Simulation summary

La5Ir2Zn5 (space group No. 12), (1 0 0) surface plane, 11.5 Å film | r²SCAN | surface energy: 1.0 J/m2
Ba2Ag2CoO2Se2 (space group No. 139), (1 0 0) surface plane, 4.0 Å film | r²SCAN | surface energy: 0.8 J/m2
iridium triarsenide (IrAs3) (space group No. 204) | HSE | computed widest gap near the Fermi level: 0.769 eV | computed gap between filled and empty levels: 0.769 eV
CsZn4P3 (space group No. 123), K on the Cs site (K_Cs), 1 in 4 | optB88-vdW (remark: doubtful: it includes the strain energy of another functional's geometry) | substitution energy: 0.3 eV
Mg2Cd2Zn3O7 (space group R3m) | r2SCAN+rVV10 | computed widest gap near the Fermi level: 0.668 eV | computed gap between filled and empty levels: 0.668 eV
half-Heusler NbIrGe, neutral Ge on the Nb site (Ge_Nb), 24-atom cell | mBJ (remark: doubtful: the moment doesn't fit the electron count, so bands are partly filled on this k-mesh) | net spin moment of the cell: 0.882 μB | largest spin moment on one atom: 0.058 μB
Sc3C (space group No. 166), neutral missing Sc atom (v_Sc) (3-fold site), 36-atom cell, Sc-rich | HSE (remark: doubtful: it includes the strain energy of another functional's geometry) | formation energy: 3.9 eV
TaV2N (space group No. 12), (0 1 0) surface plane, 8.7 Å film | LDA | work function: 4.3 eV